Calculated properties

HSE06 gives a substitutional platinum dopant adjacent to an interstitial hydrogen atom (Pt_Si–H_i) in Si-I (charge 0, spin 1/2, about Cs symmetry, nucleus: Pt with 1 H at 1.62 Å and 4 Si at 2.37 to 2.38 Å, part of the defect and with the most spin) (remark: transition-metal guests' couplings missed their lab check; much of the isotropic part may be the PAW potential's error; the orbital term is left out, and may be large) a principal ¹⁹⁵Pt hyperfine value (smallest in size) of 274 MHz, a principal ¹⁹⁵Pt hyperfine value (middle in size) of -462 MHz, a principal ¹⁹⁵Pt hyperfine value (largest in size) of -610 MHz and a core-polarization part of the isotropic ¹⁹⁵Pt hyperfine coupling of -77.7 MHz. r2SCAN-D4//ωB97X-D3(BJ) predicts that the gas-phase electron-impact dissociative ionization HfF2(NH2) + e⁻ → NH2⁺ + HfF2 + 2e⁻ (remark: not checked against measurements; the spin-orbit correction may lower a closed shell slightly too much) has a thermochemical threshold energy at 0 K of 15.63 eV. HSE06 on r2SCAN geometries gives a Ga atom (bonded to 5 O at 1.85 to 2.10 Å) in amorphous InGaZnO_x (In/Ga/Zn molar ratio 1/2/1) (undefected host, quenched structure no. 2) (remark: such values missed their lab check; a learned potential made the glass) a quadrupole coupling C_Q of ⁷¹Ga of -22.3 MHz. r2SCAN+rVV10 gives Cu_6 on monolayer h-BN (most stable isomer lying flat on the surface) (remark: the flat form isn't level) a shortest Cu-Cu distance within the cluster of 2.30 Å, a shortest distance to a surface N atom of 2.12 Å, a net Bader charge on the cluster of 0.05 e, a net Hirshfeld spin moment on the cluster of 0.0 μB and an adhesion energy against the free cluster frozen in this shape (positive if bound) of 1.26 eV. rev-vdW-DF2//r2SCAN+rVV10 predicts that the etch step (*Ge)2(*SiH)GeF + HF(g) → (*Ge)(*SiH)GeF2 + *GeH (HF breaking the Ge-Ge back bond) on Si0.5Ge0.5(100)-(2×1) surface, each dimer atom capped by one H (surface unit cell of 1.22 nm²) (remark: r2SCAN+rVV10 missed its lab check on barriers; one random arrangement of the alloy) has an activation barrier (from the adsorbed state) of 1.62 eV, a transition-state energy (relative to the separated reactants) of 1.12 eV and a reverse barrier of 1.11 eV. ωB97M-V//ωB97X-D3(BJ) gives gaseous Te2 (name: ditellurium) (remark: not checked against measurements) an adiabatic ionization energy of 8.20 eV, a vertical electron affinity of 2.08 eV and an anion vertical detachment energy of 2.25 eV. ωB97X-D3(BJ) gives gaseous InO(OH) (name: hydroxooxoindium) a shortest In-O distance (center to ligand) of 1.821 Å, a longest In-O distance (center to ligand) of 1.936 Å and a O-In-O angle of 177 degrees. ωB97M-V//ωB97X-D3(BJ) predicts that the splitting of a free Si(O)H molecule into neutral SiO and H fragments (remark: not checked against measurements) has a bond dissociation energy at 0 K of 0.82 eV. r2SCAN gives wurtzite AlN with Gd on 33.3% of the cation sites ((0001) film at +1% biaxial strain, one quasi-random Al32Gd16N48 cell, single domain) (remark: the same calculation in r2SCAN+rVV10 missed its lab check) a piezoelectric constant d33,f of a clamped film (along its normal) of 8.50 pm/V. rev-vdW-DF2 gives H2O* + Cl* -> HCl* + OH* on Mo (321) a O-H distance in the transition state (breaking bond) of 1.69 Å, a H-Cl distance in the transition state (forming bond) of 1.38 Å, a magnitude of the transition state's imaginary frequency (rigid slab) of 94 cm-1, a net Bader charge on the adsorbate in the transition state of -0.65 e and a zero-point correction to the forward barrier of -0.10 eV. HSE06 on r2SCAN+rVV10 geometries gives Cd-doped layered hexagonal ZnO (8.33% of cation sites, layers held flat) (fully relaxed Zn44Cd4O48 supercell, one special quasi-random structure) (remark: this method missed its lab check) a calculated band gap (counting any defect levels) of 2.51 eV. rev-vdW-DF2 predicts that NO adsorbed on Si-terminated tetragonal WSi2(112) (1.24 nm² surface supercell) (remark: the surface itself rearranges; at best metastable in rev-vdW-DF2) has a work function (6.4 per nm²) of 5.89 eV, a mean Bader charge per adsorbate (6.4 per nm²) of -2.13 e, a work function (7.2 per nm²) of 5.93 eV, a mean Bader charge per adsorbate (7.2 per nm²) of -2.14 e, a work function (9.6 per nm²) of 5.80 eV and a mean Bader charge per adsorbate (9.6 per nm²) of -2.14 e.